rev-vdW-DF2 run on IrF6 on Ir(111) with 21.3 preadsorbed B atoms per nm², simulation cell of 1.03 nm² in the surface plane (remark: the surface itself rearranges; an adsorbed state may be short-lived; the search may have missed a lower arrangement of the layer) finished: shortest adsorbate-to-substrate Ir–B bond distance = 2.62 Å, shortest adsorbate-to-substrate F–B bond distance = 1.41 Å, maximum Ir-F bond length within the adsorbate = 2.27 Å